Compound & System & Theory & Remark & Result \\
\hline
amorphous In-Ga-Zn-O (In:Ga:Zn = 1:1:2) & O atom (of a hydroxyl; neighbours Zn at 2.09 Å (which has 4 O), In at 2.16 Å (6 O), In at 2.32 Å (5 O); H at 0.995 Å; 1.0 Å from the defect) at interstitial H (charge +1; as a hydroxyl; nearest metals Zn at 2.5 Å, Zn at 2.5 Å, In at 2.7 Å, In at 2.7 Å and In at 2.7 Å) & r2SCAN with a full core hole & such values missed their lab check; a learned potential made the glass; includes a lasting rearrangement of the glass & chemical shift of the O K absorption edge onset vs. the same atom with the defect absent 1.62 eV; centre-of-gravity shift of the O K-edge absorption spectrum with respect to the same atom in the defect-free cell 0.89 eV \\
non-crystalline SiO2 with 4.1 surface OH per nm² & reaction O-H* + O-SbCl2* → (O)2SbCl* + HCl (later ligand exchange; following O-H* + SbCl3 → O-SbCl2* + HCl; the grafted Sb is bonded to one O of the surface), 1.45 nm² surface cell & transition-state theory on HSE06-D3(BJ)//r2SCAN+rVV10 & r2SCAN+rVV10 missed its lab check on barriers; one patch of a glass that a learned potential made; this method's largest rise lies between other states & base-10 logarithm of the barrier-crossing rate constant in s⁻¹ at 100 °C 0.0; base-10 logarithm of the barrier-crossing rate constant in s⁻¹ at 200 °C 2.6; base-10 logarithm of the barrier-crossing rate constant in s⁻¹ at 300 °C 4.2; base-10 logarithm of the barrier-crossing rate constant in s⁻¹ at 400 °C 5.4 \\
amorphous indium gallium oxide with an atomic In:Ga ratio of 1:5 & Ga atom (bonded to 4 O at 1.82 to 1.91 Å), pristine, quenched model 6 & r2SCAN with semicore states & such values missed their lab check; a learned potential made the glass & ⁷¹Ga quadrupolar coupling constant C_Q -11.0 MHz \\
H-transfer step from adsorbed CH3CHCHC to the Ir(100) surface, CH3CHCHC* → CH3CCHC* + H* & - & harmonic transition-state theory on RPBE//rev-vdW-DF2 & - & log10 of the forward rate coefficient in s⁻¹ at 200 °C 6.1; log10 of the forward rate coefficient in s⁻¹ at 300 °C 7.3; log10 of the forward rate coefficient in s⁻¹ at 400 °C 8.1; log10 of the backward rate constant in site⁻¹ s⁻¹ at 300 °C and unit coverages 5.9 \\
aqueous reaction of the OH⁻ ion with GeF3-NHGe(OH)3 (a model cluster for the oxidised surface of germanium nitride) that breaks the Ge–N bond & 3 additional explicit H₂O, etchant at 1 mol L⁻¹, associative reaction path & ωB97M-V/SMD//B3LYP-D4 & this method missed its lab check; no saddle was found, so a constrained structure stands in for it & electronic energy ΔE of the first TS (formation of the germanium-oxygen bond) with the isolated reactants as zero -81.7 kJ mol⁻¹ \\
a free-standing (210) film of 4 cation layers cut from brookite (Pbca) TiO2 & indexed on a 9.2 × 5.4 × 5.1 Å cell, with 4 H2O taken up on each face per 73 Å² cell & one-shot HSE06 on r2SCAN+rVV10 orbitals and geometries & not checked against measurements; sensitive to the arrangement of H; one-shot gaps come out too wide in this compound; the k-mesh can miss a band edge & electron affinity from the bulk band edge for the surface with the higher vacuum level 3.84 eV; electron affinity from the bulk CBM at the surface with the lower vacuum level 3.46 eV \\
surface-fluorinated β-Ga2O3(010), 11.6 F nm⁻² & ligand transfer F* + TiCl4 → Cl* + TiFCl3, which hands Cl to a top Ga atom (originally bonded to 3 F and 2 O; already with 2 Cl in place of as many F), 1.37 nm² surface cell & rev-vdW-DF2//r2SCAN+rVV10 & r2SCAN+rVV10 missed its lab check on barriers; a higher saddle may lie on the way; a more strongly bound state lies off this path; no saddle was found; the ligand ends on another atom; the surface is metastable, as it has a lower form & overall barrier including desorption (largest rise from any state to a later one) 0.51 eV \\
unsupported 3-cation-layer (111) slab cleaved from ferroelectric o-HfO2 (Pca21) & bulk P along [001], 4 surface oxygen per face per 45 Å² cell replaced, each by 2 fluorine atoms & r2SCAN+rVV10 & not checked against measurements; it may have no barrier to the lower form; only metastable & average F–cation distance of μ_1-F at the +P surface 1.88 Å; average net Bader charge of fluorine bonded to 1 cation(s) at the positively polarized face -0.65 e; avg. F bond length (F CN = 2, positive polar face) 2.16 Å; average q_Bader of F bound to 2 cations (P+ face) -0.75 e; avg. F bond length (F CN = 3, positive polar face) 2.21 Å; average q_Bader of F bound to 3 cations (P+ face) -0.78 e \\